Formula  Space group  System  Method  Substitution energy [eV]
Cu2S2SiTe2Zn  Fmm2  As incorporated on the Te sublattice, substituted fraction x = 1/8  DFT-r2SCAN  0.2
Cd4S7Zn3  Imm2  P incorporated on the S sublattice (site 4 of 7), substituted fraction x = 1/14  DFT-r2SCAN  2.6
NiRu3Sc2  R-3m  Zr incorporated on the Sc sublattice, substituted fraction x = 1/8  MACE-MPA-0 (machine-learned potential)  0.0
MgS4ScTi  Imma  Hf incorporated on the Ti sublattice, substituted fraction x = 1/4  DFT-HSE06  -0.1